Within PBE, ordered Zr0.5Ti0.5NiSi (space group Pmn21) is found to have a magnetic moment of 0.00 μB per atom. Within G0W0 with spin-orbit coupling, Se4TeTl2 (space group C2/m) is found to have a computed VBM–CBM gap of 0.94 eV. Within r2SCAN, BaN2Ta (space group P4/nmm) is found to have a density ρ of 8.39 g/cm^3, an E_coh of 6.07 eV per atom and an electronic DOS g(E_F) of 0.56 per eV per atom. F3LiPb (space group R3c) was studied in r2SCAN+rVV10, where its magnetic moment equals 0.00 μB per atom. Within PBE0, KBF4 (potassium fluoroborate) (space group R3m) is found to have a computed VBM–CBM gap of 10.79 eV. Co2Na2O5Zn (space group P21/m) was studied in r2SCAN, where its formation enthalpy equals -1.56 eV per atom. In the lab, BaO (Fm-3m) shows a formation enthalpy of -558 kJ/mol (298 K). Within r2SCAN, BaO (barium oxide) (space group P4/nmm) is found to have a formation enthalpy of -2.65 eV per atom. NaO2Rh (space group Fd-3m) was studied in DD-r2SCANH with spin-orbit coupling, where its smallest vertical gap relative to the band gap E_g, both from DD-r2SCANH equals 0.04 eV. SiH4 (silane) (space group I-43m) was studied in r2SCAN+D4, where its magnetic moment equals 0.00 μB per atom. Within r2SCAN with spin-orbit coupling, AuGaTh (space group P63mc) is found to have an average spin splitting at the Fermi level (r2SCAN) of 96 meV. cobalt aluminate spinel (double counting: following, kelvin: 600) was studied in PBEsol+DMFT at 600 K, where its DMFT lasting moment m averaged over the Co sites equals 2.9 μB. AgKSe (space group P63/mmc) was studied in HSEsol, where its formation enthalpy equals -0.79 eV per atom.